First-principles data

r²SCAN gives RbNa2SbSeS3 (space group Cm) a mean electron mass of 0.96 electron masses.

LDA gives Al$_2$Cs$_2$SSb$_2$ (space group #12) a mean electron mass of 0.25 electron masses.